## CoO$_{2}$ (#12)
r2SCAN+U+rVV10 shifted to the HSE06 gap results
calculated onset above band gap: 0.67 eV
onset of direct absorption at 10 per μm: 2.90 eV
direct absorption at 589 nm: 0.00 per μm
efficiency of an ideal solar cell 0.5 μm thick by direct absorption: 4.7 %

## RbTlTcBr6 (C2/c)
r2SCAN+rVV10 results
electrons per atom (filled shells, Rb 4p): 6.0
band centre from the valence band top (filled shells, Rb 4p): -9.80 eV
electrons per atom (filled shells, Tl 6s): 2.0
band centre from the valence band top (filled shells, Tl 6s): -3.45 eV
electrons per atom (filled shells, Tl 6p): 0.8
electrons per atom (filled shells, Tc 4d): 5.3

## Al$_{4}$Ba$_{3}$O$_{9}$ (#2)
r²SCAN results
bulk over shear modulus: 2.58
longitudinal sound speed: 5.42 km/s
transverse sound speed: 2.74 km/s
mean sound speed: 3.07 km/s
Debye temperature: 364 K
minimum lattice thermal conductivity: 0.96 W/(m K)

## Cr$_{2}$RuSe$_{4}$ (#2)
r²SCAN results
mean Bader charge (Cr): 1.11 e
mean Bader charge (Ru): 0.17 e
mean Bader charge (Se): -0.60 e

## Au$_{4}$Ge$_{3}$Sr$_{2}$Zn (#115)
r²SCAN results
states at Fermi level with spin-orbit coupling: 0.42 per eV per atom

## Br$_{2}$Cl$_{4}$K$_{2}$Ru (#69)
r2SCAN+rVV10 results
mean electron mass: 4.70 m_e

## Cs$_{2}$Np$_{3}$O$_{12}$Rb (#166)
r²SCAN results
mean Bader basin volume (Cs): 37.9 Å³
mean Bader basin volume (Rb): 24.9 Å³
mean Bader basin volume (Np): 13.4 Å³
mean Bader basin volume (O): 16.8 Å³

## Sm3CuSiS7 (P63)
HSE06 results
remark: 4f levels left out
calculated least direct gap: 2.78 eV

## Y2Co2Te (P63/mmc)
r²SCAN results
mean Bader basin volume (Y): 16.2 Å³
mean Bader basin volume (Co): 20.3 Å³
mean Bader basin volume (Te): 38.9 Å³

## Rh$_{5}$Sc$_{4}$Y (#123)
r²SCAN results
interband ε2 (3 eV): 6.4
interband ε2 (5 eV): 13

## HfP$_{2}$Y (#166)
r²SCAN results
volume: 20.1 Å³/atom

## BaCs$_{2}$F$_{6}$Zn (#225)
HSE06 results
calculated band gap: 7.47 eV

## Al$_{2}$Ba$_{2}$LaSb$_{4}$ (#12)
r2SCAN+rVV10 results
shear modulus: 18.7 GPa
Young's modulus: 48.3 GPa
Poisson ratio: 0.29
density: 5.34 g/cm³
hydrostatic bulk modulus: 38.5 GPa
universal anisotropy index: 0.27

## AlSb$_{3}$Zr$_{5}$ (#193)
r²SCAN results
resistivity times mean free path along worst axis: 34.0 ×10⁻¹⁶ Ω m²

## Au$_{2}$Ge$_{4}$Y$_{3}$ (#12)
r²SCAN results
nearest neighbours (Ge–Ge): 2.45 Å
nearest neighbours (Au–Ge): 2.48 Å
nearest neighbours (Y–Ge): 3.02 Å

## Y2CrCoSi2C (No. 8)
r²SCAN results
resistivity times mean free path along worst axis: 57.3 ×10⁻¹⁶ Ω m²
spin polarisation of current: 73 %